Formula; Space group; Case; Theory; Result
Ge1 Na2 S3 Se1 Zn1; Cm, no. 8; cell parameters taken from Na2ZnSnSeS3; B1WC; calculated band-gap energy 2.0 eV
Pt3 Rh1; Pmmm, no. 47; -; DFT (r2SCAN); ΔH_f 0.0 eV atom⁻¹
Ba4Pt2ZnCuSb4; Imm2; -; MACE-MPA-0 (machine-learned potential); ΔH_f -0.8 eV atom⁻¹
C1 Mo1 N1 Ti1; I-4m2, no. 119; -; DFT (r2SCAN); ΔH_f -0.8 eV atom⁻¹